{"formula": "W on Hf's site near the interface of monoclinic HfO2(001) on amorphous SiO2", "case": "1.1 Å into the monoclinic HfO2 from interface 2, at a site bonded to 7 O", "xc": "HSE06", "remark": "one site in one model; this method missed its lab check", "isotropic 183W hyperfine splitting constant of the atom bearing the most spin density, in the -1 charge state [MHz]": -148.4}